Calculated properties

Task: estimate the MACE-MPA-0 (machine-learned potential) result for a neutral Pt-on-Se antisite (site 1 of 4) in Pt4SSe4Te3 (Pm) (24-atom cell, from the pure elements) (remark: doubtful: it includes the strain energy of another functional's geometry).
Answer: formation enthalpy 1.3 eV

Q: What does r²SCAN give for the neutral iodine vacancy (VI) in K₂LaO₆I (#225) (40-atom cell, from the pure elements) (remark: doubtful)?
A: The formation enthalpy is 13.3 eV.